Tl3InS3 (P21/m)
functional: r²SCAN+rVV10
average Bader volume per Tl atom: 31.3 Å³
average Bader volume per In atom: 15.2 Å³
average Bader volume per S atom: 25.6 Å³

RaBi₂Nb₂O₉ (Fmm2)
functional: DFT-r2SCAN
average Bader volume per Ra atom: 22.6 Å³
average Bader volume per Bi atom: 20.3 Å³
average Bader volume per Nb atom: 9.3 Å³
average Bader volume per O atom: 13.7 Å³

RbMn₂PuBr₈ (P3̄)
functional: r²SCAN+U
average Bader volume per Rb atom: 34.2 Å³
average Bader volume per Mn atom: 15.2 Å³
average Bader volume per Pu atom: 21.7 Å³
average Bader volume per Br atom: 41.8 Å³

double perovskite Lu₂NiMnO₆
functional: r²SCAN+U
average Bader volume per Lu atom: 11.3 Å³
average Bader volume per Ni atom: 8.2 Å³
average Bader volume per Mn atom: 6.5 Å³
average Bader volume per O atom: 11.3 Å³

Co₆Ga₅Ge (Cmmm)
functional: DFT-r2SCAN
average Bader volume per Co atom: 11.7 Å³
average Bader volume per Ga atom: 11.4 Å³
average Bader volume per Ge atom: 12.8 Å³

Sc₃InO (Cmcm)
functional: DFT-r2SCAN
average Bader volume per Sc atom: 13.8 Å³
average Bader volume per In atom: 35.9 Å³
average Bader volume per O atom: 12.9 Å³

scheelite YNbO₄
functional: DFT-r2SCAN
average Bader volume per Y atom: 11.8 Å³
average Bader volume per Nb atom: 9.8 Å³
average Bader volume per O atom: 13.2 Å³

RbNaSrCl4 (P21/m)
functional: r²SCAN+rVV10
average Bader volume per Rb atom: 27.9 Å³
average Bader volume per Na atom: 9.9 Å³
average Bader volume per Sr atom: 19.3 Å³
average Bader volume per Cl atom: 36.0 Å³

BiIrS₂ (R3̄m)
functional: DFT-r2SCAN
average Bader volume per Bi atom: 32.6 Å³
average Bader volume per Ir atom: 15.7 Å³
average Bader volume per S atom: 20.2 Å³

Ba₂Sr₃Si₇ (P6̄2m)
functional: DFT-r2SCAN
average Bader volume per Ba atom: 29.7 Å³
average Bader volume per Sr atom: 20.2 Å³
average Bader volume per Si atom: 28.4 Å³

Mg2Pt3Ge (R-3m)
functional: DFT-r2SCAN
average Bader volume per Mg atom: 6.2 Å³
average Bader volume per Pt atom: 24.3 Å³
average Bader volume per Ge atom: 14.2 Å³

Ca₂Rh₅Ga₂Si (P4/mbm)
functional: DFT-r2SCAN
average Bader volume per Ca atom: 12.3 Å³
average Bader volume per Rh atom: 19.6 Å³
average Bader volume per Ga atom: 12.6 Å³
average Bader volume per Si atom: 11.9 Å³